{"compound": "LaPtPO", "space_group": "I4/mmm", "method": "r2SCAN+rVV10", "average volume per atom [Å³ per atom]": 17.4}
{"compound": "BaCuCl4", "space_group": "Cmc21", "method": "r2SCAN linear response", "θ_CW (linear response) [K]": -183}
{"compound": "tetragonal Fe3O8Sr2Y", "space_group": "P4/mmm", "method": "r2SCAN+U", "shear elastic modulus [GPa]": 73, "elastic modulus (E) [GPa]": 189}
{"compound": "hexagonal N4NbSc3", "space_group": "P63/mmc", "method": "DFT (r2SCAN)", "D_calc [g/cc]": 5.24, "decomposition energy ΔE_d (compound minus competing phases) [meV atom⁻¹]": 144, "cohesive energy E_c [eV atom⁻¹]": 6.59, "electronic DOS g(E_F) [per eV per atom]": 0.13}
{"compound": "monoclinic Ca2O3Zr", "space_group": "Pm", "method": "DFT (r2SCAN)", "D_calc [g/cc]": 4.28, "decomposition energy ΔE_d (compound minus competing phases) [meV atom⁻¹]": 43, "cohesive energy E_c [eV atom⁻¹]": 6.14, "electronic DOS g(E_F) [per eV per atom]": 0.06}
{"compound": "hexagonal CaNaSb", "space_group": "P-62m", "method": "hybrid DFT (HSE06)", "computed bandgap [eV]": 1.49}
{"compound": "LuTaRu4Sn2", "space_group": "P4/mmm", "method": "DFT (r2SCAN)", "net magnetic moment μ [μ_B/atom]": 0.00}
{"compound": "monoclinic AgAuH2O2", "space_group": "C2", "method": "r2SCAN+rVV10", "computed bandgap [eV]": 0.51}
{"compound": "tetragonal Bi4In3LiZn", "space_group": "P-42m", "method": "r2SCAN+rVV10", "shear elastic modulus [GPa]": 18, "elastic modulus (E) [GPa]": 46}
{"compound": "monoclinic Bi5LaMn2Sn", "space_group": "P21/m", "method": "r2SCAN+rVV10", "formation enthalpy [eV atom⁻¹]": -0.29}
{"compound": "orthorhombic F4Hf", "space_group": "Fmmm", "system": "NM calculation", "experiment": "F4Hf (C2/c): cohesive energy 5.97 eV per atom (heats of formation); F4Hf (monoclinic, C2/c): density 7.13 g/cm³", "method": "DFT (r2SCAN)", "D_calc [g/cc]": 6.50, "cohesive energy E_c [eV atom⁻¹]": 5.95}
{"compound": "cubic RhRu3", "space_group": "Pm-3m", "method": "DFT (r2SCAN)", "shear elastic modulus [GPa]": 208, "elastic modulus (E) [GPa]": 515}
{"compound": "CaC2-type BaC2", "method": "DFT (r2SCAN)", "net magnetic moment μ [μ_B/atom]": 0.00}
{"compound": "triclinic Cu2FeMnO4", "space_group": "P-1", "method": "r2SCAN+U", "highest magnetic moment on any atom [μB]": 3.97, "net magnetization [T]": 0.00, "energy advantage of parallel spin alignment over the best alternative arrangement [meV per magnetic atom]": -29}
{"compound": "monoclinic BiGaO5Zr", "space_group": "C2", "method": "r2SCAN+rVV10", "average volume per atom [Å³ per atom]": 12.8}
{"compound": "rhombohedral GeSe4Te", "space_group": "R-3m", "method": "r2SCAN+rVV10", "average volume per atom [Å³ per atom]": 27.3}